First-principles data

PBEsol gives the (100) surface of LaCuZnGa2 (I-4m2) (8.5 Å film) a WF of 3.69 eV. r2SCAN gives a (100)-oriented Ag₅Cu₃ surface (I4mm, #107) (3.9 Å film) a WF of 4.46 eV. r2SCAN+SOC predicts that a (110)-oriented LaN₂ surface (Fm-3m, #225) (8.1 Å film) (remark: doubtful: the cells may differ in a second way, such as a distortion that only some of them made, so their differences needn't come from the stated change) has a WF of 1.79 eV. LDA gives a (110)-oriented AgZn₂Ga surface (P4/mmm, #123) (4.8 Å film) a WF of 4.70 eV.